{"compound": "the reaction SiHN(C(CH3)(NCH(CH3)2))(CH(CH3)2)* → iPr-amd* + SiH* on Si-terminated NiSi2(111)", "system": "iPr-amd: N,N'-diisopropylacetamidinate", "method": "rev-vdW-DF2", "remark": "this method missed its lab check; the saddle has no imaginary mode on a rigid slab; the saddle is mainly another motion than the bond's breaking", "forward barrier Ea,fwd, referenced to the adsorbed reactant [eV]": 0.73}
{"compound": "Al", "space_group": "Fm-3m", "system": "free-standing 0.76 nm diameter [110] nanowire, 8 atoms per repeat", "method": "RPBE on rescaled r²SCAN geometries", "density of states at the Fermi level [states/(eV atom)]": 0.654}
{"compound": "gas-phase dissociation SiMe2(NMe2)2 → SiMe2(NMe2) + NMe2", "method": "r²SCAN-D4//ωB97X-D3(BJ)", "remark": "not checked against measurements", "dissociation energy at 0 K [eV]": 3.72}
{"compound": "SiO2(101) (α-cristobalite, 4.9 single silanols/nm²)", "system": "band of the O-H stretch of hydrogen-bonded OH bonded to Si (the higher in wavenumber of 2 such; one mode per cell) at the reacting site after the step O-H* + SiPh(OMe)3 → O-SiPh(OMe)2* + MeOH, 1.6 nm² cell", "method": "rev-vdW-DF2", "remark": "not checked against measurements; the product may have lower forms", "IIR per cell (E ⊥ surface) [km/mol]": 150}
{"compound": "scission of chemisorbed Ti(CH3NCH2) into adsorbed Ti and adsorbed CH3NCH2 on Si/Ti-terminated Ti5Si3(0001)", "method": "r²SCAN+rVV10//rev-vdW-DF2", "remark": "the same calculation in rev-vdW-DF2 missed its lab check; run without spin, with rev-vdW-DF2's change with spin added", "forward barrier Ea,fwd, referenced to the adsorbed reactant [eV]": 0.71}
{"compound": "monoclinic HfO2", "space_group": "P2_1/c, monoclinic", "system": "As_Hf, net spin 1 μB at charge 0 and 0 μB at charge -1", "method": "HSE06", "remark": "one charge is never the lowest (negative U); such energies were too low in their lab check", "vertical emission energy for radiative capture of an electron by the defect in charge state 0 [eV]": 2.62, "E_abs for electron photoemission to the conduction band from q = -1 (vertical) [eV]": 4.83}
{"compound": "a-InGaZnO4 model prepared by cooling at 3 K/ps", "system": "O atom (neighbours Ga at 1.87 Å (which has 4 O), In at 2.13 Å (5 O), Zn at 2.15 Å (5 O), In at 2.55 Å (6 O); 3.91 Å from the defect) at interstitial H (charge -1; as H on metal; nearest metals Zn at 1.6 Å, Zn at 1.8 Å, Ga at 3.0 Å, Zn at 3.4 Å and Zn at 3.4 Å)", "method": "HSE06 on r²SCAN geometries", "remark": "such values missed their lab check; a learned potential made the glass; usually not the lowest form at this charge; includes a lasting rearrangement of the glass", "¹⁷O quadrupole coupling constant (C_Q) [MHz]": -3.06, "EFG asymmetry parameter η": 0.50}
{"compound": "otherwise H-covered Si0.5Ge0.5(001)-2×1, strained to the lattice of Si (−2.0%)", "system": "reaction Si2H6(g) → SiH3* + SiH3* (dissociative adsorption) at the two atoms of one dimer (bare Ge and bare Ge), 2.36 nm² cell", "method": "rev-vdW-DF2//r²SCAN+rVV10", "remark": "not checked against measurements; one random arrangement of the alloy", "adsorption energy of the reactant before it reacts (negative values mean binding) [eV]": -0.42, "reaction energy relative to the separated reactants [eV]": -1.79}
{"compound": "adsorbed Si atom on Si-terminated RuSi(111) (CsCl structure)", "system": "ideal cut, lowest-energy termination", "method": "RPBE + transition-state theory with r²SCAN vibrations", "remark": "the same calculation in r2SCAN missed its lab check on pure metals' adatoms; this ideal face wouldn't be stable in equilibrium", "log10 of the defect diffusion coefficient in cm²/s at 300 °C": -9.0}
{"compound": "surface dissociation step SiFI2* + * → SiFI* + I* on Ni/Si-terminated NiSi(111)", "method": "harmonic transition-state theory on r²SCAN+rVV10//rev-vdW-DF2", "remark": "the same calculation in rev-vdW-DF2 missed its lab check on barriers", "log10 of the forward rate coefficient in s⁻¹ at 200 °C": 11.8, "log10 of the forward rate coefficient in s⁻¹ at 300 °C": 12.0, "log10 of the forward rate coefficient in s⁻¹ at 400 °C": 12.1}
{"compound": "isolated neutral H–Ag diatomic system", "system": "lowest electronic state found, classical scattering by the repulsive part of the potential, by centre-of-mass energy", "method": "scalar-relativistic MP2", "remark": "not checked against measurements", "diffusion cross-section Q⁽¹⁾ at E = 100 eV [Å²]": 1.02, "diffusion cross-section Q⁽¹⁾ at E = 300 eV [Å²]": 0.512, "diffusion cross-section Q⁽¹⁾ at E = 1000 eV [Å²]": 0.188, "diffusion cross-section Q⁽¹⁾ at E = 3000 eV [Å²]": 0.0600}
{"compound": "cuprite (Cu2O)", "system": "N_O, charge -1, atom: Cu with 1 N at 1.81 Å and 1 O at 1.87 Å, 1.8 Å from the defect", "method": "PBEsol ΔSCF on r²SCAN geometries", "remark": "such values missed their lab check, which had only other elements", "Cu 2p binding energy shift with respect to the pristine bulk [eV]": -0.59}